Calculated properties

When Ba3 O16 Pb3 V4 in R-3m is calculated with r²SCAN, the volume is 15.2 Å³ per atom.
We ran r²SCAN on B2 Co2 Y1 in I4/mmm and found that its net magnetic moment is 0.00 μB per atom.
When Ag1 I5 Li4 in R3m is calculated with HSEsol, the formation energy is -1.15 eV per atom.
We ran r²SCAN+rVV10 on alpha-PbO in P4/nmm and found that its step in the vacuum level across a free layer is 0.00 eV.
When CsNiF3 in R-3m is calculated with r²SCAN+U, the formation energy is -2.63 eV per atom.
When Cl1 Sc1 Te1 in Pmmn is calculated with GGA-PBE, the theoretical band gap is 0.47 eV.
We ran r²SCAN+rVV10 on zinc-blende CdS in F-43m and found that its density is 4.79 g/cm³, its energy above competing phases is -393 meV/atom and its cohesive energy is 2.99 eV/atom. Experiment gives it a density of 4.82 g/cm³ (cubic). Experiment gives CdS (P63mc) a cohesive energy of 132 kcal/mol.
We ran r²SCAN+rVV10 on Ga3 H12 O12 V1 in P1 and found that its volume is 7.2 Å³ per atom.
When Co3 Ni2 Y1 in P6/mmm is calculated with GGA-PBE, the largest atomic moment is 1.57 μB, the magnetisation is 0.70 T, the size of the spin polarisation at Fermi level is 73 % and the lead of parallel spins over the best other order is 38 meV per magnetic atom.
We ran PBEsol+DMFT at 600 K with a fixed double counting, paramagnetic on NbVCo4Zn2 in P4/mmm (double counting: fixed, kelvin: 600) and found that its paramagnet's gap by DMFT is 0.0 eV, its mass enhancement by DMFT is 1.6, its electronic heat capacity coefficient γ by DMFT, per formula unit is 35.0 mJ/(mol K²), its paramagnet's largest lasting local moment along one axis by DMFT is 0.4 μB and its largest instantaneous local moment along one axis by DMFT is 1.86 μB.
When Lu3MgH4 in P4/mmm is calculated with r²SCAN, the volume is 14.4 Å³ per atom.
We ran r²SCAN on Bi3 Lu4 in I-43d and found that its volume is 27.7 Å³ per atom.
When B1 Re3 Si2 Zr3 in P-62m is calculated with r²SCAN, the net magnetic moment is 0.00 μB per atom.
When Na1 O6 Sb1 W1 in P1 is calculated with r²SCAN, the density is 6.47 g/cm³ and the cohesive energy is 5.16 eV/atom.
When Br2 Cs1 F1 in Cmcm is calculated with r²SCAN+rVV10, the net magnetic moment is 0.00 μB per atom.
When Ba1 C2 Ca1 O6 in R-3c is calculated with PBE0, the formation energy is -2.36 eV per atom.
When Cs3 Ni1 O6 in P-1 is calculated with r²SCAN, the volume is 23.0 Å³ per atom.
We ran r²SCAN on Li2Eu2H5F in P4/mmm and found that its shear modulus is 51.7 GPa and its Young's modulus is 118 GPa.
We ran r²SCAN on Hg6 La2 Sr1 in P6/mmm and found that its volume is 27.1 Å³ per atom.
We ran GGA-PBE on La3 Pt4 in I-43d and found that its density is 11.52 g/cm³, its energy above competing phases is 56 meV/atom, its cohesive energy is 6.05 eV/atom and its states at Fermi level is 0.51 per eV per atom.
When Bi2 Cs1 in P-3m1 (spin-restricted) is calculated with r²SCAN, the formation energy is -0.32 eV per atom.
We ran r²SCAN on F2 O5 Si3 in Ama2 and found that its volume is 23.1 Å³ per atom.
We ran r²SCAN on Mg1 Y1 Zn1 in P-62m and found that its density is 4.37 g/cm³, its cohesive energy is 2.75 eV/atom and its states at Fermi level is 0.71 per eV per atom.
We ran r²SCAN on Al1 H6 La1 in R-3m and found that its density is 3.69 g/cm³, its energy above competing phases is -52 meV/atom and its cohesive energy is 3.12 eV/atom.